[r2SCAN meta-GGA] Mg3PdAu2 (P4/mmm): states at Fermi level with spin-orbit coupling = 0.30 per eV per atom
[r2SCAN meta-GGA] tetragonal Ca2IrPd3As4 (P-4m2, no. 115): states at Fermi level with spin-orbit coupling = 0.45 per eV per atom
[r2SCAN meta-GGA] cubic TbCu4Au (F-43m, no. 216): states at Fermi level with spin-orbit coupling = 0.50 per eV per atom
[r2SCAN+rVV10] rhombohedral VTe2 (R3m, no. 160): states at Fermi level with spin-orbit coupling = 0.11 per eV per atom
[r2SCAN meta-GGA] Mg2Ir5InB2 (P4/mbm): states at Fermi level with spin-orbit coupling = 0.26 per eV per atom
[r2SCAN meta-GGA] ScMgSn (Pnma): states at Fermi level with spin-orbit coupling = 0.57 per eV per atom
[r2SCAN meta-GGA] CaPdSn2 (Cmcm): states at Fermi level with spin-orbit coupling = 0.31 per eV per atom
[r2SCAN meta-GGA] monoclinic Ba16Rh3Au5 (Cm, no. 8): states at Fermi level with spin-orbit coupling = 0.64 per eV per atom
[r2SCAN meta-GGA] monoclinic Ba2AgTl3 (Cm, no. 8): states at Fermi level with spin-orbit coupling = 0.55 per eV per atom
[r2SCAN meta-GGA] trigonal SrPt2CuSi2 (P-3m1, no. 164): states at Fermi level with spin-orbit coupling = 0.32 per eV per atom
[r2SCAN meta-GGA] Ni3Pt2Si2 (C2/m): states at Fermi level with spin-orbit coupling = 0.44 per eV per atom, cohesive energy with spin-orbit coupling = 5.26 eV/atom
[r2SCAN meta-GGA] tetragonal Sr2PdCu3Sb4 (P-4m2, no. 115): states at Fermi level with spin-orbit coupling = 0.36 per eV per atom